Relaxed structures from a DFT study of a neutral Se atom on P's site in H-covered InP(001)-2×2

They can include metastable forms and reference structures, such as a clean host or a free molecule. Learned potentials proposed many of the starting structures, and made any amorphous part.

A slab (H16In56P63Se, net moment 1 μB), relaxed in r2SCAN+rVV10 with the first 28 atoms held:
136
Lattice="11.7716 0 0 0 11.7716 0 0 0 35" pbc="T T F"
H 0.703 0.703 6
H 6.588 0.703 6
H 2.24 2.24 6
H 8.126 2.24 6
H 5.183 5.183 6
H 11.069 5.183 6
H 0.703 6.588 6
H 6.588 6.588 6
H 2.24 8.126 6
H 8.126 8.126 6
H 5.183 11.069 6
H 11.069 11.069 6
P 1.472 1.472 6.929
P 7.357 1.472 6.929
P 4.414 4.414 6.929
P 10.3 4.414 6.929
P 1.472 7.357 6.929
P 7.357 7.357 6.929
P 4.414 10.3 6.929
P 10.3 10.3 6.929
In 2.943 0 8.4
In 8.829 0 8.4
In 0 2.943 8.4
In 5.886 2.943 8.4
In 2.943 5.886 8.4
In 8.829 5.886 8.4
In 0 8.829 8.4
In 5.886 8.829 8.4
P 4.409 1.506 9.873
P 10.289 1.512 9.872
P 1.506 4.409 9.872
P 7.398 4.403 9.872
P 4.403 7.398 9.872
P 10.294 7.392 9.873
P 1.512 10.289 9.872
P 7.392 10.294 9.872
In 0.032 0.032 11.302
In 5.918 0.032 11.32
In 0.033 5.918 11.32
In 5.918 5.918 11.303
In 3.01 3.011 11.373
In 8.896 3.009 11.389
In 3.009 8.896 11.389
In 8.894 8.895 11.373
P 1.508 1.508 12.782
P 7.395 1.507 12.808
P 4.476 4.477 12.828
P 1.508 7.395 12.808
P 7.393 7.393 12.784
P 10.361 10.361 12.826
P 10.363 4.474 12.851
P 4.475 10.362 12.851
In 8.877 0.047 14.29
In 2.972 0.066 14.288
In 0.065 2.97 14.289
In 5.934 2.988 14.288
In 2.99 5.936 14.29
In 8.859 5.949 14.288
In 0.045 8.874 14.289
In 5.947 8.857 14.289
P 4.443 1.538 15.761
P 10.362 1.503 15.762
P 1.539 4.442 15.758
P 7.396 4.47 15.758
P 4.469 7.397 15.765
P 10.327 7.422 15.761
P 7.423 10.326 15.758
P 1.503 10.362 15.757
In 5.932 0.042 17.183
In 8.882 2.99 17.198
In 0.046 5.929 17.184
In 2.985 8.887 17.201
In 0.047 0.042 17.273
In 2.995 2.996 17.278
In 5.932 5.928 17.258
In 8.876 8.877 17.278
P 7.406 1.51 18.643
P 1.508 7.407 18.645
P 10.356 4.46 18.65
P 4.459 10.358 18.652
P 1.521 1.517 18.756
P 4.469 4.468 18.758
P 7.398 7.397 18.752
P 10.349 10.345 18.763
In 3.039 0.031 20.187
In 8.837 0.078 20.178
In 5.975 2.949 20.168
In 0.019 3.026 20.179
In 8.914 5.894 20.168
In 2.963 5.989 20.165
In 0.067 8.824 20.187
In 5.88 8.9 20.166
P 10.278 1.587 21.642
P 7.478 4.388 21.641
P 1.479 4.532 21.629
P 1.594 10.272 21.623
P 7.334 10.387 21.628
P 4.531 1.485 21.664
P 10.381 7.334 21.664
P 4.389 7.477 21.665
In 0.058 0.036 22.908
In 5.942 5.923 22.928
In 3.022 3.051 22.983
In 8.816 8.845 22.983
In 5.941 0.025 23.249
In 0.069 5.924 23.249
In 8.876 2.991 23.287
In 2.971 8.896 23.302
P 1.529 1.522 24.297
P 10.344 10.337 24.298
P 4.494 4.528 24.423
P 7.338 7.372 24.422
P 7.425 1.466 24.807
P 10.4 4.441 24.808
P 1.485 7.401 24.813
P 4.465 10.381 24.814
In 2.927 0.304 26.024
In 0.146 2.728 26.037
In 5.716 2.973 26.005
In 8.892 6.15 26.004
In 11.562 8.939 26.024
In 9.137 11.72 26.038
In 3.213 5.951 26.121
In 5.916 8.652 26.12
P 2.294 3.716 27.213
P 8.15 9.572 27.214
P 0.773 11.093 27.195
P 10.985 0.881 27.559
P 3.849 2.149 27.559
Se 7.216 4.649 27.562
P 9.717 8.016 27.559
H 8.24 3.626 27.828
P 4.459 7.407 27.759
H 1.108 10.759 28.528
H 1.95 4.002 28.556
H 7.863 9.915 28.556

A slab (H16In56P63Se, net moment 1 μB), relaxed in r2SCAN+rVV10 with the first 28 atoms held:
136
Lattice="11.7716 0 0 0 11.7716 0 0 0 35" pbc="T T F"
H 0.703 0.703 6
H 6.588 0.703 6
H 2.24 2.24 6
H 8.126 2.24 6
H 5.183 5.183 6
H 11.069 5.183 6
H 0.703 6.588 6
H 6.588 6.588 6
H 2.24 8.126 6
H 8.126 8.126 6
H 5.183 11.069 6
H 11.069 11.069 6
P 1.472 1.472 6.929
P 7.357 1.472 6.929
P 4.414 4.414 6.929
P 10.3 4.414 6.929
P 1.472 7.357 6.929
P 7.357 7.357 6.929
P 4.414 10.3 6.929
P 10.3 10.3 6.929
In 2.943 0 8.4
In 8.829 0 8.4
In 0 2.943 8.4
In 5.886 2.943 8.4
In 2.943 5.886 8.4
In 8.829 5.886 8.4
In 0 8.829 8.4
In 5.886 8.829 8.4
P 4.409 1.506 9.872
P 10.289 1.512 9.872
P 1.506 4.409 9.872
P 7.398 4.402 9.872
P 4.403 7.398 9.873
P 10.295 7.391 9.872
P 1.512 10.288 9.872
P 7.392 10.295 9.872
In 0.032 0.032 11.302
In 5.918 0.032 11.321
In 0.033 5.918 11.321
In 5.918 5.917 11.302
In 3.01 3.01 11.372
In 8.896 3.009 11.39
In 3.009 8.896 11.389
In 8.895 8.895 11.372
P 1.509 1.508 12.781
P 7.395 1.508 12.809
P 4.476 4.476 12.826
P 1.508 7.394 12.809
P 7.394 7.393 12.783
P 10.361 10.361 12.825
P 10.362 4.475 12.852
P 4.475 10.362 12.852
In 8.877 0.046 14.289
In 2.972 0.067 14.289
In 0.065 2.97 14.288
In 5.932 2.988 14.289
In 2.99 5.933 14.289
In 8.858 5.951 14.289
In 0.045 8.875 14.289
In 5.95 8.857 14.288
P 4.442 1.538 15.763
P 10.363 1.503 15.761
P 1.539 4.441 15.759
P 7.393 4.472 15.758
P 4.473 7.392 15.761
P 10.327 7.423 15.763
P 7.424 10.326 15.759
P 1.503 10.362 15.757
In 5.933 0.043 17.183
In 8.881 2.991 17.193
In 0.046 5.928 17.183
In 2.989 8.883 17.192
In 0.046 0.043 17.273
In 2.993 2.996 17.282
In 5.932 5.929 17.264
In 8.876 8.879 17.281
P 7.406 1.514 18.64
P 10.352 4.46 18.647
P 1.515 7.405 18.639
P 4.462 10.351 18.646
P 1.517 1.518 18.76
P 4.468 4.466 18.764
P 7.4 7.398 18.758
P 10.348 10.349 18.767
In 3.038 0.021 20.176
In 8.838 0.09 20.18
In 5.979 2.948 20.171
In 0.008 3.025 20.181
In 8.916 5.891 20.172
In 2.959 5.986 20.169
In 0.077 8.825 20.176
In 5.883 8.904 20.17
P 7.479 4.387 21.645
P 1.465 4.534 21.629
P 1.592 10.275 21.623
P 7.332 10.401 21.629
P 4.533 1.466 21.653
P 10.271 1.595 21.657
P 10.4 7.333 21.653
P 4.391 7.475 21.665
In 0.055 0.038 22.913
In 3.011 3.029 22.95
In 5.941 5.924 22.938
In 8.838 8.856 22.95
In 5.948 0.039 23.264
In 8.866 3 23.312
In 0.055 5.918 23.264
In 2.973 8.894 23.29
P 1.528 1.522 24.301
P 10.344 10.338 24.302
P 4.503 4.462 24.381
P 7.404 7.363 24.38
P 7.403 1.486 24.836
P 10.38 4.463 24.836
P 1.486 7.414 24.822
P 4.452 10.381 24.823
In 2.918 0.314 26.041
In 0.12 2.729 26.028
In 3.16 5.855 26.017
In 6.012 8.706 26.016
In 11.553 8.948 26.042
In 9.137 11.747 26.029
In 5.728 3.02 26.104
In 8.845 6.138 26.104
P 2.271 3.701 27.225
P 8.165 9.595 27.225
P 0.768 11.098 27.2
P 6.913 4.953 27.29
P 10.979 0.887 27.563
P 3.825 2.142 27.59
Se 4.768 7.099 27.65
P 9.724 8.041 27.59
H 1.101 10.766 28.535
H 1.935 4.045 28.556
H 7.264 4.604 28.617
H 7.82 9.93 28.556

A slab (H16In56P63Se), relaxed in r2SCAN+rVV10 with the first 28 atoms held:
136
Lattice="11.7716 0 0 0 11.7716 0 0 0 35" pbc="T T F"
H 0.703 0.703 6
H 6.588 0.703 6
H 2.24 2.24 6
H 8.126 2.24 6
H 5.183 5.183 6
H 11.069 5.183 6
H 0.703 6.588 6
H 6.588 6.588 6
H 2.24 8.126 6
H 8.126 8.126 6
H 5.183 11.069 6
H 11.069 11.069 6
P 1.472 1.472 6.929
P 7.357 1.472 6.929
P 4.414 4.414 6.929
P 10.3 4.414 6.929
P 1.472 7.357 6.929
P 7.357 7.357 6.929
P 4.414 10.3 6.929
P 10.3 10.3 6.929
In 2.943 0 8.4
In 8.829 0 8.4
In 0 2.943 8.4
In 5.886 2.943 8.4
In 2.943 5.886 8.4
In 8.829 5.886 8.4
In 0 8.829 8.4
In 5.886 8.829 8.4
P 4.409 1.506 9.873
P 10.289 1.511 9.873
P 1.506 4.409 9.872
P 7.397 4.403 9.872
P 4.403 7.397 9.873
P 10.294 7.392 9.873
P 1.511 10.289 9.872
P 7.392 10.294 9.872
In 0.032 0.032 11.305
In 5.918 0.032 11.32
In 0.032 5.918 11.32
In 5.918 5.918 11.304
In 3.009 3.009 11.373
In 8.895 3.009 11.388
In 3.009 8.895 11.388
In 8.895 8.895 11.373
P 1.508 1.508 12.785
P 7.395 1.508 12.807
P 4.475 4.475 12.828
P 1.508 7.395 12.807
P 7.394 7.394 12.785
P 10.361 10.361 12.829
P 10.361 4.475 12.85
P 4.475 10.361 12.851
In 8.875 0.048 14.29
In 2.973 0.063 14.289
In 0.062 2.971 14.289
In 5.933 2.987 14.289
In 2.989 5.934 14.289
In 8.86 5.95 14.289
In 0.047 8.873 14.291
In 5.949 8.858 14.289
P 4.443 1.536 15.763
P 10.361 1.503 15.765
P 1.536 4.443 15.759
P 7.392 4.473 15.76
P 4.474 7.391 15.763
P 10.327 7.424 15.765
P 7.424 10.327 15.762
P 1.504 10.361 15.762
In 5.933 0.044 17.186
In 8.877 2.993 17.195
In 0.046 5.93 17.187
In 2.99 8.879 17.194
In 0.045 0.041 17.277
In 2.987 2.991 17.277
In 5.936 5.932 17.269
In 8.878 8.881 17.285
P 7.406 1.514 18.65
P 10.349 4.463 18.655
P 1.514 7.406 18.65
P 4.463 10.348 18.653
P 1.518 1.518 18.767
P 4.463 4.463 18.761
P 7.403 7.402 18.767
P 10.349 10.348 18.776
In 3.029 0.006 20.18
In 8.842 0.092 20.191
In 5.965 2.947 20.168
In 11.768 3.018 20.182
In 8.927 5.905 20.182
In 2.958 5.976 20.168
In 0.081 8.83 20.191
In 5.894 8.916 20.18
P 7.485 4.372 21.644
P 1.438 4.55 21.644
P 4.556 1.432 21.668
P 10.273 1.592 21.682
P 10.421 7.331 21.682
P 4.366 7.491 21.668
P 1.59 10.275 21.655
P 7.333 10.418 21.655
In 2.897 2.903 22.846
In 6.026 6.019 22.846
In 0.046 0.03 22.951
In 8.877 8.892 22.951
In 5.951 0.019 23.34
In 8.872 3.003 23.338
In 0.051 5.919 23.338
In 2.971 8.903 23.341
Se 4.462 4.461 24.349
P 1.508 1.508 24.375
P 7.415 7.415 24.375
P 10.347 10.347 24.37
P 7.41 1.514 24.896
P 10.347 4.461 24.897
P 1.512 7.408 24.895
P 4.461 10.347 24.9
In 2.922 0.279 26.098
In 0.093 2.74 26.098
In 8.829 6.183 26.098
In 6.001 8.644 26.098
In 11.564 8.943 26.11
In 9.13 11.751 26.109
In 5.755 2.986 26.225
In 3.168 5.936 26.223
P 2.268 3.704 27.25
P 6.654 5.219 27.25
P 8.156 9.594 27.267
P 0.766 11.1 27.267
P 10.977 0.896 27.632
P 3.821 2.13 27.63
P 5.101 6.793 27.63
P 9.717 8.026 27.632
H 1.94 4.059 28.582
H 6.982 4.864 28.582
H 7.81 9.927 28.599
H 1.112 10.768 28.599

A slab (H16In56P63Se, net moment 1 μB), relaxed in r2SCAN+rVV10 with the first 28 atoms held:
136
Lattice="11.7716 0 0 0 11.7716 0 0 0 35" pbc="T T F"
H 0.703 0.703 6
H 6.588 0.703 6
H 2.24 2.24 6
H 8.126 2.24 6
H 5.183 5.183 6
H 11.069 5.183 6
H 0.703 6.588 6
H 6.588 6.588 6
H 2.24 8.126 6
H 8.126 8.126 6
H 5.183 11.069 6
H 11.069 11.069 6
P 1.472 1.472 6.929
P 7.357 1.472 6.929
P 4.414 4.414 6.929
P 10.3 4.414 6.929
P 1.472 7.357 6.929
P 7.357 7.357 6.929
P 4.414 10.3 6.929
P 10.3 10.3 6.929
In 2.943 0 8.4
In 8.829 0 8.4
In 0 2.943 8.4
In 5.886 2.943 8.4
In 2.943 5.886 8.4
In 8.829 5.886 8.4
In 0 8.829 8.4
In 5.886 8.829 8.4
P 4.409 1.506 9.873
P 10.289 1.512 9.872
P 1.506 4.409 9.873
P 7.398 4.403 9.872
P 4.403 7.397 9.873
P 10.295 7.391 9.873
P 1.512 10.289 9.872
P 7.392 10.295 9.872
In 0.032 0.032 11.303
In 5.918 0.032 11.321
In 0.032 5.918 11.321
In 5.918 5.917 11.303
In 3.01 3.01 11.372
In 8.896 3.01 11.389
In 3.01 8.896 11.389
In 8.895 8.895 11.372
P 1.508 1.509 12.782
P 7.396 1.507 12.808
P 4.477 4.474 12.828
P 1.508 7.395 12.809
P 7.393 7.394 12.782
P 10.361 10.361 12.826
P 10.361 4.476 12.853
P 4.475 10.362 12.853
In 8.877 0.046 14.29
In 2.971 0.066 14.289
In 0.064 2.97 14.288
In 5.935 2.986 14.289
In 2.99 5.933 14.287
In 8.857 5.952 14.289
In 0.045 8.875 14.29
In 5.95 8.857 14.288
P 4.444 1.536 15.762
P 10.363 1.503 15.763
P 1.536 4.443 15.757
P 7.393 4.473 15.759
P 4.474 7.392 15.761
P 10.324 7.425 15.763
P 7.425 10.325 15.76
P 1.502 10.364 15.759
In 5.933 0.04 17.185
In 8.884 2.994 17.194
In 0.043 5.93 17.182
In 2.99 8.882 17.19
In 0.046 0.044 17.278
In 2.991 2.995 17.275
In 5.932 5.929 17.266
In 8.877 8.88 17.286
P 7.403 1.519 18.637
P 1.51 7.409 18.637
P 4.466 10.342 18.649
P 10.358 4.459 18.653
P 1.523 1.52 18.76
P 4.455 4.471 18.764
P 7.401 7.395 18.76
P 10.348 10.35 18.773
In 3.041 0.014 20.172
In 8.837 0.099 20.179
In 0.017 3.025 20.186
In 5.966 2.95 20.16
In 8.921 5.892 20.175
In 2.944 5.989 20.169
In 0.081 8.829 20.184
In 5.887 8.898 20.179
P 7.471 4.38 21.636
P 1.596 10.281 21.632
P 7.324 10.416 21.622
P 4.547 1.451 21.654
P 10.276 1.601 21.654
P 1.453 4.557 21.66
P 10.415 7.326 21.659
P 4.361 7.48 21.677
In 0.055 0.044 22.917
In 2.956 2.961 22.894
In 5.975 5.969 22.886
In 8.863 8.889 22.915
In 5.972 0.052 23.303
In 8.841 2.978 23.311
In 0.031 5.922 23.325
In 2.967 8.919 23.325
P 1.488 1.55 24.333
P 7.373 7.442 24.332
P 10.371 10.323 24.305
Se 4.601 4.336 24.463
P 7.404 1.51 24.869
P 10.286 4.483 24.864
P 1.518 7.4 24.857
P 4.439 10.411 24.856
In 0.045 2.758 26.047
In 5.976 8.701 26.047
In 9.136 11.749 26
In 2.897 0.35 26.069
In 3.206 5.91 26.148
In 8.742 6.202 26.073
In 11.559 8.935 26.064
In 5.909 2.865 26.662
P 2.167 3.762 27.224
P 8.158 9.615 27.203
P 0.754 11.1 27.202
P 6.58 5.353 27.326
P 10.956 0.88 27.563
P 5.017 6.932 27.612
P 9.699 8.04 27.579
P 3.637 2.169 27.708
H 1.795 4.176 28.527
H 7.828 9.969 28.533
H 1.095 10.786 28.54
H 6.991 5.191 28.671

A slab (H16In56P63Se), relaxed in r2SCAN+rVV10 with the first 28 atoms held:
136
Lattice="11.7716 0 0 0 11.7716 0 0 0 35" pbc="T T F"
H 0.703 0.703 6
H 6.588 0.703 6
H 2.24 2.24 6
H 8.126 2.24 6
H 5.183 5.183 6
H 11.069 5.183 6
H 0.703 6.588 6
H 6.588 6.588 6
H 2.24 8.126 6
H 8.126 8.126 6
H 5.183 11.069 6
H 11.069 11.069 6
P 1.472 1.472 6.929
P 7.357 1.472 6.929
P 4.414 4.414 6.929
P 10.3 4.414 6.929
P 1.472 7.357 6.929
P 7.357 7.357 6.929
P 4.414 10.3 6.929
P 10.3 10.3 6.929
In 2.943 0 8.4
In 8.829 0 8.4
In 0 2.943 8.4
In 5.886 2.943 8.4
In 2.943 5.886 8.4
In 8.829 5.886 8.4
In 0 8.829 8.4
In 5.886 8.829 8.4
P 4.408 1.506 9.872
P 10.289 1.511 9.872
P 1.506 4.408 9.872
P 7.397 4.403 9.872
P 4.403 7.397 9.873
P 10.294 7.392 9.873
P 1.511 10.289 9.872
P 7.392 10.294 9.872
In 0.032 0.032 11.305
In 5.917 0.031 11.32
In 0.032 5.917 11.321
In 5.918 5.917 11.305
In 3.009 3.009 11.373
In 8.896 3.01 11.387
In 3.009 8.895 11.387
In 8.895 8.895 11.373
P 1.508 1.508 12.785
P 7.394 1.508 12.804
P 4.475 4.475 12.829
P 1.508 7.394 12.806
P 7.394 7.394 12.785
P 10.361 10.361 12.829
P 10.361 4.475 12.852
P 4.475 10.361 12.852
In 8.873 0.049 14.287
In 2.972 0.064 14.29
In 0.064 2.972 14.29
In 5.934 2.987 14.287
In 2.988 5.935 14.289
In 8.859 5.951 14.29
In 0.048 8.873 14.289
In 5.948 8.856 14.29
P 4.444 1.537 15.762
P 10.359 1.504 15.762
P 1.537 4.444 15.761
P 7.39 4.473 15.759
P 4.473 7.39 15.765
P 10.33 7.422 15.764
P 7.423 10.329 15.759
P 1.505 10.358 15.761
In 5.928 0.039 17.186
In 8.88 2.997 17.194
In 0.047 5.929 17.191
In 2.99 8.878 17.199
In 0.042 0.04 17.27
In 2.995 2.996 17.277
In 5.93 5.926 17.271
In 8.879 8.882 17.278
P 7.403 1.517 18.642
P 10.348 4.464 18.658
P 1.517 7.403 18.653
P 4.463 10.347 18.658
P 1.517 1.517 18.75
P 4.46 4.466 18.773
P 7.403 7.403 18.753
P 10.351 10.344 18.773
In 3.02 0.013 20.174
In 8.838 0.093 20.171
In 5.97 2.943 20.171
In 0.016 3.023 20.174
In 8.921 5.913 20.177
In 2.954 5.981 20.192
In 0.083 8.826 20.192
In 5.888 8.895 20.177
P 7.464 4.403 21.636
P 7.345 10.404 21.636
P 4.513 1.464 21.658
P 10.295 1.573 21.658
P 1.443 4.534 21.652
P 10.418 7.33 21.682
P 4.39 7.477 21.682
P 1.594 10.273 21.652
In 0.065 0.03 22.957
In 2.972 3.005 22.957
In 5.939 5.929 22.958
In 8.869 8.878 22.958
In 8.947 3.076 23.241
In 5.861 11.732 23.242
In 0.064 5.921 23.328
In 2.973 8.886 23.328
P 1.518 1.518 24.36
P 4.446 4.476 24.363
P 7.404 7.403 24.362
P 10.362 10.332 24.363
Se 7.404 1.518 24.931
P 10.351 4.458 24.901
P 1.518 7.404 24.887
P 4.457 10.349 24.901
In 2.929 0.311 26.092
In 0.108 2.724 26.092
In 3.226 5.888 26.096
In 8.806 6.178 26.089
In 6.002 8.629 26.089
In 11.582 8.919 26.095
In 5.584 3.149 26.196
In 9.224 11.658 26.197
P 2.228 3.739 27.267
P 6.636 5.27 27.296
P 8.172 9.537 27.295
P 0.808 11.068 27.268
P 5.057 6.823 27.632
P 9.752 7.984 27.632
P 11.044 0.881 27.673
P 3.765 2.155 27.673
H 1.871 4.086 28.593
H 6.967 4.935 28.631
H 7.841 9.871 28.631
H 1.166 10.721 28.593

A slab (H16In56P63Se, net moment 1 μB), relaxed in r2SCAN+rVV10 with the first 28 atoms held:
136
Lattice="11.7716 0 0 0 11.7716 0 0 0 35" pbc="T T F"
H 0.703 0.703 6
H 6.588 0.703 6
H 2.24 2.24 6
H 8.126 2.24 6
H 5.183 5.183 6
H 11.069 5.183 6
H 0.703 6.588 6
H 6.588 6.588 6
H 2.24 8.126 6
H 8.126 8.126 6
H 5.183 11.069 6
H 11.069 11.069 6
P 1.472 1.472 6.929
P 7.357 1.472 6.929
P 4.414 4.414 6.929
P 10.3 4.414 6.929
P 1.472 7.357 6.929
P 7.357 7.357 6.929
P 4.414 10.3 6.929
P 10.3 10.3 6.929
In 2.943 0 8.4
In 8.829 0 8.4
In 0 2.943 8.4
In 5.886 2.943 8.4
In 2.943 5.886 8.4
In 8.829 5.886 8.4
In 0 8.829 8.4
In 5.886 8.829 8.4
P 4.408 1.506 9.873
P 10.289 1.512 9.872
P 1.506 4.409 9.872
P 7.397 4.403 9.872
P 4.403 7.398 9.873
P 10.294 7.392 9.873
P 1.512 10.289 9.872
P 7.392 10.294 9.872
In 0.032 0.032 11.303
In 5.917 0.031 11.32
In 0.032 5.918 11.321
In 5.918 5.918 11.303
In 3.009 3.01 11.373
In 8.896 3.011 11.388
In 3.01 8.896 11.389
In 8.895 8.895 11.373
P 1.508 1.509 12.784
P 7.395 1.508 12.805
P 4.476 4.476 12.828
P 1.508 7.395 12.807
P 7.393 7.394 12.784
P 10.362 10.361 12.827
P 10.361 4.476 12.854
P 4.475 10.362 12.853
In 8.875 0.049 14.287
In 2.971 0.066 14.29
In 0.064 2.971 14.291
In 5.934 2.987 14.286
In 2.989 5.935 14.289
In 8.858 5.952 14.29
In 0.047 8.874 14.289
In 5.949 8.856 14.29
P 4.444 1.538 15.761
P 10.359 1.504 15.762
P 1.538 4.444 15.76
P 7.389 4.474 15.758
P 4.472 7.391 15.764
P 10.329 7.424 15.763
P 7.425 10.328 15.758
P 1.504 10.36 15.76
In 5.929 0.04 17.183
In 8.88 2.998 17.192
In 0.046 5.931 17.188
In 2.989 8.881 17.197
In 0.043 0.042 17.271
In 2.997 2.999 17.277
In 5.928 5.926 17.27
In 8.879 8.882 17.279
P 7.4 1.521 18.638
P 1.516 7.404 18.649
P 1.521 1.519 18.749
P 10.35 4.464 18.654
P 4.464 10.347 18.654
P 4.457 4.47 18.776
P 7.402 7.4 18.752
P 10.351 10.346 18.773
In 3.028 0.017 20.17
In 8.836 0.098 20.166
In 5.969 2.946 20.171
In 0.022 3.029 20.17
In 8.919 5.907 20.174
In 2.949 5.988 20.194
In 0.083 8.826 20.19
In 5.883 8.891 20.174
P 10.3 1.575 21.643
P 7.459 4.406 21.636
P 1.598 10.276 21.641
P 7.342 10.403 21.622
P 4.509 1.473 21.657
P 1.444 4.538 21.656
P 10.414 7.329 21.673
P 4.389 7.476 21.685
In 0.071 0.036 22.943
In 8.864 8.879 22.945
In 2.981 3.022 22.971
In 5.928 5.92 22.968
In 8.943 3.065 23.227
In 5.87 11.742 23.225
In 0.056 5.925 23.323
In 2.97 8.893 23.321
P 1.506 1.535 24.348
P 7.387 7.419 24.349
P 10.375 10.321 24.333
P 4.465 4.461 24.392
Se 7.406 1.517 24.91
P 10.325 4.47 24.89
P 1.515 7.408 24.873
P 4.445 10.378 24.886
In 2.915 0.343 26.088
In 0.089 2.737 26.078
In 3.227 5.897 26.083
In 8.769 6.188 26.085
In 5.987 8.654 26.072
In 11.575 8.918 26.079
In 9.232 11.659 26.143
In 5.587 3.142 26.257
P 0.799 11.074 27.245
P 2.188 3.766 27.262
P 6.594 5.319 27.318
P 8.169 9.554 27.269
P 11.032 0.877 27.649
P 5.026 6.879 27.632
P 9.734 7.998 27.613
P 3.702 2.185 27.698
H 1.812 4.126 28.578
H 7.848 9.903 28.603
H 1.154 10.735 28.573
H 6.944 5.026 28.658

A slab (H16In56P63Se), relaxed in r2SCAN+rVV10 with the first 28 atoms held:
136
Lattice="11.7716 0 0 0 11.7716 0 0 0 35" pbc="T T F"
H 0.703 0.703 6
H 6.588 0.703 6
H 2.24 2.24 6
H 8.126 2.24 6
H 5.183 5.183 6
H 11.069 5.183 6
H 0.703 6.588 6
H 6.588 6.588 6
H 2.24 8.126 6
H 8.126 8.126 6
H 5.183 11.069 6
H 11.069 11.069 6
P 1.472 1.472 6.929
P 7.357 1.472 6.929
P 4.414 4.414 6.929
P 10.3 4.414 6.929
P 1.472 7.357 6.929
P 7.357 7.357 6.929
P 4.414 10.3 6.929
P 10.3 10.3 6.929
In 2.943 0 8.4
In 8.829 0 8.4
In 0 2.943 8.4
In 5.886 2.943 8.4
In 2.943 5.886 8.4
In 8.829 5.886 8.4
In 0 8.829 8.4
In 5.886 8.829 8.4
P 4.408 1.506 9.873
P 10.29 1.511 9.873
P 1.506 4.408 9.873
P 7.397 4.404 9.871
P 4.403 7.397 9.873
P 10.294 7.392 9.873
P 1.511 10.289 9.872
P 7.392 10.294 9.873
In 0.033 0.031 11.305
In 5.917 0.031 11.32
In 0.033 5.918 11.32
In 5.918 5.917 11.304
In 3.008 3.008 11.374
In 8.895 3.01 11.386
In 3.009 8.896 11.388
In 8.896 8.896 11.374
P 1.509 1.506 12.788
P 7.395 1.509 12.805
P 4.476 4.475 12.829
P 10.361 4.475 12.849
P 1.508 7.395 12.807
P 7.394 7.394 12.785
P 10.363 10.361 12.832
P 4.474 10.362 12.851
In 2.973 0.062 14.295
In 8.877 0.052 14.289
In 0.059 2.969 14.289
In 5.931 2.983 14.288
In 2.989 5.936 14.289
In 8.863 5.952 14.288
In 0.05 8.873 14.295
In 5.947 8.856 14.289
P 4.443 1.536 15.769
P 10.363 1.502 15.77
P 1.535 4.442 15.755
P 7.392 4.473 15.756
P 4.473 7.392 15.767
P 10.329 7.422 15.769
P 7.423 10.33 15.755
P 1.506 10.359 15.769
In 5.93 0.035 17.189
In 8.876 2.996 17.191
In 0.053 5.929 17.189
In 2.992 8.879 17.207
In 0.048 0.041 17.287
In 2.978 2.99 17.277
In 5.935 5.925 17.264
In 8.882 8.894 17.277
P 7.42 1.504 18.651
P 10.361 4.446 18.659
P 1.516 7.402 18.659
P 4.464 10.35 18.666
P 1.52 1.515 18.775
P 4.448 4.476 18.762
P 7.39 7.418 18.754
P 10.351 10.345 18.782
In 5.869 2.858 20.112
In 9.004 6 20.112
In 3.028 0.006 20.204
In 8.845 0.079 20.209
In 0.018 3.018 20.209
In 2.943 5.975 20.202
In 0.091 8.834 20.204
In 5.893 8.919 20.202
P 4.534 1.423 21.71
P 10.286 1.579 21.685
Se 7.491 4.375 21.658
P 1.454 4.527 21.669
P 10.443 7.331 21.71
P 4.376 7.489 21.673
P 1.598 10.268 21.67
P 7.338 10.412 21.669
In 0.067 0.026 22.977
In 2.977 2.985 22.968
In 8.881 8.89 22.968
In 5.863 6.001 23.052
In 5.96 0.007 23.361
In 0.086 5.905 23.361
In 2.974 8.892 23.359
In 8.969 2.897 23.464
P 1.528 1.507 24.38
P 4.478 4.419 24.38
P 7.446 7.388 24.379
P 10.359 10.337 24.381
P 7.407 1.474 24.945
P 10.391 4.458 24.945
P 1.538 7.387 24.915
P 4.478 10.327 24.915
In 2.943 0.281 26.109
In 0.145 2.719 26.145
In 5.708 3.036 26.137
In 3.254 5.845 26.116
In 8.829 6.158 26.136
In 6.021 8.611 26.115
In 11.585 8.922 26.109
In 9.146 11.721 26.146
P 2.303 3.688 27.284
P 6.667 5.199 27.279
P 8.178 9.562 27.284
P 0.792 11.073 27.271
P 3.859 2.116 27.643
P 5.103 6.763 27.63
P 9.749 8.005 27.643
P 11.003 0.863 27.654
H 1.974 4.035 28.617
H 7.003 4.863 28.613
H 7.831 9.889 28.617
H 1.137 10.729 28.601
